Computed values

RPBE on r2SCAN geometries run on clean MgO(100) surface, one impact of a neutral 15 eV Ar atom, along the surface normal, aimed 0.1 Å off the outermost atom (O), line of flight 0.09 Å from O at the top and 0.10 Å from Mg 2.1 Å down from the top, substrate at 0 K, at maximum projectile force (remark: not checked against measurements; one trajectory, not a mean) finished: PE vs. resting slab + distant projectile = 6.56 eV
RPBE ΔSCF on r2SCAN+rVV10 geometries run on Ru(0001), with a full layer of H in fcc hollows, surface Ru atom (bonded to 2 H and 9 Ru, and to C of the adsorbate; 0.1 Å above the adsorbate-free surface's top heavy atom) beside intact adsorbed C2H2, coverage 0.99 per nm² (remark: at best metastable, as a reacted form is lower; a bond of the surface opens) finished: Ru 3d5/2 BE (vs. E_F, one-point calibration to experiment) = 280.00 eV, Ru 3d5/2 BE shift from the substrate signal = 0.00 eV
r2SCAN+rVV10 run on planar-constrained hexagonal h-GaN with 8.33% of the cations replaced by Zn and 8.33% by Si, lattice-matched in plane to wurtzite (0001), biaxially strained by 0%, one SQS supercell (Ga₄₀Zn₄Si₄N₄₈) (remark: not checked against measurements) finished: unit-cell parameter a = 3.162 angstrom, lattice constant c = 5.000 angstrom
RPBE//rev-vdW-DF2 run on formation of CHC* and adsorbed atomic carbon from CCHC* on iridium (211) precovered with O at an areal density of 5.5 at./nm², 1.09 nm² surface supercell (remark: not checked against measurements) finished: reaction energy with each species adsorbed separately = -0.56 eV
RPBE run on single In adatom on bare C54-TiSi2(001), no reaction with the surface (remark: the same calculation in r2SCAN+rVV10 missed its lab check; rests on an intact structure that is metastable against reacting with the surface; the thin slab distorts; the surface is metastable, as it has a lower form) finished: E_b = E_slab + E_atom − E_slab+atom = 1.91 eV
transition-state theory on HSE06-D3(BJ)//r2SCAN+rVV10 run on hydroxylated β-Ga2O3(010), with 5.8 terminal OH and 5.8 bridging OH per nm², reaction O-GaMe2* + H2O2 → O-GaMe(OMe)* + H2O (oxidant's insertion; following O-H* + GaMe3 → O-GaMe2* + CH4; the grafted Ga is bonded to one O and one OH of the surface), 1.37 nm² cell (remark: not checked against measurements) finished: log10 k (s⁻¹) for barrier crossing from the adsorbed state, 300 °C = 0.2, log10 k (s⁻¹) for barrier crossing from the adsorbed state, 400 °C = 2.1
rev-vdW-DF2 run on reaction Cu(cyclo[CCHCHCHCH])(P(CH3)3)* → Cu(P(CH3)3)* + cyclo[CCHCHCHCH]* on Al/Cu-terminated θ-CuAl2(101) finished: Cu–C distance in the transition state, breaking bond = 2.96 angstrom, absolute value of the transition-state imaginary frequency, frozen slab = 43 cm⁻¹, q_ads(TS), net Bader charge = -1.18 e, ZPE difference between transition state and initial state = -0.01 eV
r2SCAN ΔSCF on r2SCAN+rVV10 geometries run on Si0.5Ge0.5(100)-(2×1), with one Cl on each dimer atom, C atom (in CH3; bonded to 3 H, and to Ge of the surface) of reacted AlMe2(OiPr) (split into C4H10AlClO (with Cl from the slab, with no bond to the surface) and CH3 (on Ge)), coverage 0.82 per nm² (remark: not checked against measurements; one random arrangement of the alloy; other products may be lower) finished: C 1s core-level shift (CLS) referenced to C coordinated by 3 H and Al in the free Al(CH3)2(OiPr) molecule = -0.07 eV, initial-state part of the C 1s shift (relative to C bonded to 3 H and Al in gaseous AlMe2(OiPr)) = 2.23 eV, core-hole screening (final-state) term of the C 1s binding energy shift w.r.t. C with 3 H and one Al neighbors in gas-phase DMAI = -2.30 eV
PBE0-D4//rev-vdW-DF2 run on solid La(C13H28N3)(C5H5)2 (C13H28N3 has SMILES CC(C)N=C([N-]C(C)C)N(C(C)C)C(C)C), molecular crystal, space group P21/c, 4 formula units per primitive cell, hypothetical packing copied from the Y analogue (remark: the same calculation in rev-vdW-DF2 missed its lab check on differences between like compounds) finished: static energy of sublimation ΔE_sub, phonons and molecular vibrations excluded = 121.1 kJ mol⁻¹, ΔH_sub(298 K) estimated as ΔE_static − 2RT = 116.1 kJ mol⁻¹, DFT-D4 dispersion term in the electronic sublimation energy = 137.8 kJ mol⁻¹
DD-PBE0 on HSE06 geometries run on zircon-type ZrSiO₄, N(O)-v(O) pair, charge 0, spin 1/2, about Cs symmetry, nucleus: Zr with 6 O at 2.07 to 2.27 Å and 1 N at 2.12 Å, 3.06 Å from the atom with the most spin (remark: this charge is never the stable one; the isotropic part lacks core polarization) finished: axial hyperfine parameter b of ⁹¹Zr (defined by A∥ = a + 2b) = -2.05 MHz
DFT-HSE06 run on wurtzite GaN, Al(Ga)-Be(Ga) pair, charge 0, spin 1/2, about Cs symmetry, nucleus: Ga with 4 N at 1.93 to 1.95 Å, 1.94 Å from the atom with the most spin, mean of 2 alike (remark: the isotropic part lacks core polarization) finished: ⁶⁹Ga isotropic hyperfine coupling = -95.0 MHz, b(⁶⁹Ga) (axial hf term, A∥ = a + 2b) = -0.50 MHz
harmonic transition-state theory on rev-vdW-DF2 run on C₂H₆* → C₂H₅* + H* on W(110) (remark: this method missed its lab check on barriers) finished: log10 of the forward rate coefficient in s⁻¹ at 200 °C = 6.4, log10 of the forward rate coefficient in s⁻¹ at 300 °C = 7.3, log10 of the forward rate coefficient in s⁻¹ at 400 °C = 8.0, 300 °C reverse rate constant per site at unit coverages, log10(k/s⁻¹) = 1.4, log10 of the fraction of gas-phase collisions with the surface that lead to reaction at 300 °C = -4.8
HSE06 on r2SCAN+rVV10 geometries run on orthorhombic antipolar HfO₂ (space group No. 61, Pbca) containing scandium on 6.25% of its cation sites and charge-balancing oxygen vacancies on 1.56% of its O sites, coherent with the (111) plane of the polar phase at -2% biaxial strain, in its own most stable orientation, one SQS supercell (Hf₃₀Sc₂O₆₃) (remark: not checked against measurements) finished: highest occupied electronic level measured from that of the polar Pca2_1 film, with energies lined up at the anions = -0.12 eV, CBM relative to the polar Pca21 film's CBM, anion-aligned = 0.07 eV
DFT-r2SCAN run on a-InZnO (In:Zn = 2:1), H atom (neighbours Zn at 1.74 Å (which has 3 O), In at 2.04 Å (4 O); nearest O at 2.87 and 2.98 Å; H at 2.18 Å) at an O vacancy holding two H (charge +2; as one H on metal and a hydroxyl; the missing O was bonded to 1 In and 2 Zn; nearest metals Zn at 1.7 Å, In at 2.1 Å, Zn at 2.5 Å, In at 3.4 Å and In at 3.5 Å) (remark: such values missed their lab check, which had only other elements; a learned potential made the glass) finished: C_Q(²H) = 0.056 MHz, EFG tensor asymmetry = 0.06
rev-vdW-DF2 run on fully OH-capped 4H-SiC(0001) surface, one OH per topmost Si, ordered monolayer of the aminosilane C15H35NOSi (O-H* + R-SiMe2(NMe2) → O-SiMe2R* + HNMe2, R = 11-hydroxyundecyl), coverage 2.04 molecules nm⁻², 1 per surface cell (remark: this kind of calculation missed its lab check; on the hexagonally stacked one of this polytype's two terraces; the reference surface relaxed to a lower form) finished: ML thickness (top atom of uncoated substrate to top atom of film, leaving out H) = 8.1 angstrom
DFT-r2SCAN run on a-InGaZnO (In:Ga:Zn = 3:2:1), O atom (bonded to 3 In and 1 Zn; 3.92 Å from the defect) at interstitial H (charge -1; as H on metal; nearest metals Zn at 1.7 Å, In at 1.8 Å, In at 2.6 Å, In at 3.3 Å and Ga at 3.7 Å) (remark: such values missed their lab check; a learned potential made the glass; usually not the lowest form at this charge) finished: ¹⁷O quadrupolar coupling constant C_Q = 3.01 MHz, EFG tensor asymmetry = 0.33